DFT results

Within the RPA on parting layers (on PBEsol's orbitals, with r2SCAN+D4's spacing and relaxation), chalcostibite CuSbS$_2$ is found to have an ACFDT-RPA exfoliation energy E$_{exf}$ of 48.3 meV/Å^2.